Task: estimate the r2SCAN+rVV10 result for Ba4InO (space group Cmcm).
Answer: average QTAIM charge of Ba 0.92 e, average QTAIM charge of In -2.20 e and average QTAIM charge of O -1.49 e

Task: estimate the r2SCAN+U result for HgFePuO6 (space group P-31c).
Answer: average QTAIM charge of Hg 1.26 e, average QTAIM charge of Fe 1.92 e, average QTAIM charge of Pu 2.74 e and average QTAIM charge of O -0.99 e

Q: What does DFT-r2SCAN give for Mg4RuGa5 (space group I4mm)?
A: The average QTAIM charge of Mg is 1.34 e, the average QTAIM charge of Ru is -1.43 e and the average QTAIM charge of Ga is -0.79 e.

Task: estimate the DFT-r2SCAN result for La2NiIrGa (space group P4/nmm).
Answer: average QTAIM charge of La 1.41 e, average QTAIM charge of Ni -0.55 e, average QTAIM charge of Ir -1.73 e and average QTAIM charge of Ga -0.54 e